Calculated properties

Formula; Space group; System; Functional; Remark; Log10 of the solubility in Br atoms per host atom (100 °C); Log10 of the solubility in Br atoms per host atom (400 °C); Log10 of the solubility in Br atoms per host atom (800 °C)
Al; Fm-3m; bound vacancy–bromine pair, vacancies in thermal equilibrium, HBr and H2 partial pressures of 1 bar each, neglecting compound formation; PBEsol on rescaled r²SCAN geometries; not checked against measurements; -31.4; -19.3; -13.6
CoAl; Pm-3m; interstitial Br, under 1 bar each of HBr and H2, if no compound forms; r2SCAN; "not checked against measurements; run without spin, though r2SCAN would give the crystal moments; the small cell strains the interstitial, raising its energy"; -154.9; -88.1; -57.0
Pd; Fm-3m; bound vacancy–bromine pair, vacancies in thermal equilibrium, HBr and H2 partial pressures of 1 bar each, neglecting compound formation; RPBE on rescaled r²SCAN geometries; "not checked against measurements; run without spin, though r2SCAN would give the crystal moments"; -30.0; -18.3; -12.8